Simulation summary

Calculations on Sr2NiIrGe2 in Ibam with r2SCAN+rVV10 yield an elastic constant (C44) of 21.1 GPa, an elastic constant (C55) of 46.6 GPa and an elastic constant (C66) of 22.6 GPa.
Calculations on monoclinic NaBrO4·H2O in C2/c with DFT-r2SCAN yield an elastic constant (C11) of 22.6 GPa, an elastic constant (C12) of 13.7 GPa, an elastic constant (C13) of 11.0 GPa, an elastic constant (C22) of 33.6 GPa, an elastic constant (C23) of 13.8 GPa and an elastic constant (C33) of 28.1 GPa.
Calculations on monoclinic ZnRuO4 in P2/c with DFT-r2SCAN yield an elastic constant (C44) of 74.1 GPa, an elastic constant (C55) of 80.0 GPa, an elastic constant (C66) of 41.4 GPa, an elastic constant (C15) of 12.0 GPa, an elastic constant (C25) of 2.3 GPa and an elastic constant (C35) of 0.0 GPa.
With DFT-r2SCAN, we obtain for orthorhombic Ca6CuAg5 in Cmmm an elastic constant (C44) of 18.7 GPa, an elastic constant (C55) of 18.3 GPa and an elastic constant (C66) of 13.5 GPa.
With r2SCAN+U, we obtain for orthorhombic BaMn2O3 in Immm an elastic constant (C11) of 146 GPa, an elastic constant (C12) of 86.8 GPa, an elastic constant (C13) of 71.3 GPa, an elastic constant (C22) of 184 GPa, an elastic constant (C23) of 89.1 GPa and an elastic constant (C33) of 200 GPa.
With r2SCAN+rVV10, we obtain for Er6NiI10 in P-1 an elastic constant (C45) of 0.0 GPa, an elastic constant (C46) of -0.8 GPa and an elastic constant (C56) of -0.3 GPa.
With DFT-r2SCAN, we obtain for orthorhombic Sr3In9Ga2 in Immm an elastic constant (C44) of 14.8 GPa, an elastic constant (C55) of 20.8 GPa and an elastic constant (C66) of 17.4 GPa.
With DFT-r2SCAN, we obtain for KPO3NH3 in P21/c an elastic constant (C46) of 1.0 GPa.
With r2SCAN+rVV10, we obtain for CsHoSiS4 in P212121 an elastic constant (C44) of 12.0 GPa, an elastic constant (C55) of 6.9 GPa and an elastic constant (C66) of 17.5 GPa.
With r2SCAN+U, we obtain for Ruddlesden-Popper Sr3Fe2O7 an elastic constant (C11) of 241 GPa, an elastic constant (C12) of 83.2 GPa, an elastic constant (C13) of 90.2 GPa, an elastic constant (C33) of 243 GPa, an elastic constant (C44) of 78.6 GPa and an elastic constant (C66) of 94.7 GPa.
With DFT-r2SCAN, we obtain for monoclinic LaPN2 in C2/c an elastic constant (C46) of -8.9 GPa.
With DFT-r2SCAN, we obtain for triclinic SrCa2Si3O9 in P-1 an elastic constant (C45) of -1.5 GPa, an elastic constant (C46) of -6.4 GPa and an elastic constant (C56) of -4.7 GPa.
Calculations on hexagonal BaPt4B in P6/mmm with DFT-r2SCAN yield an elastic constant (C11) of 209 GPa, an elastic constant (C12) of 135 GPa, an elastic constant (C13) of 122 GPa, an elastic constant (C33) of 289 GPa and an elastic constant (C44) of 50.2 GPa.
Calculations on orthorhombic Y2Pd2Sn in Immm with DFT-r2SCAN yield an elastic constant (C44) of 14.9 GPa, an elastic constant (C55) of 32.5 GPa and an elastic constant (C66) of 49.7 GPa.
With r2SCAN+rVV10, we obtain for tetragonal RbTlBr2 in P4/mmm an elastic constant (C11) of 39.8 GPa, an elastic constant (C12) of 17.3 GPa, an elastic constant (C13) of 13.6 GPa, an elastic constant (C33) of 44.1 GPa, an elastic constant (C44) of 10.7 GPa and an elastic constant (C66) of 15.7 GPa.
With DFT-r2SCAN, we obtain for monoclinic Zn2Sb in C2/m (remark: elastically unstable) an elastic constant (C44) of 8.3 GPa, an elastic constant (C55) of 35.6 GPa, an elastic constant (C66) of 9.2 GPa, an elastic constant (C15) of 6.4 GPa, an elastic constant (C25) of 1.4 GPa and an elastic constant (C35) of 10.1 GPa.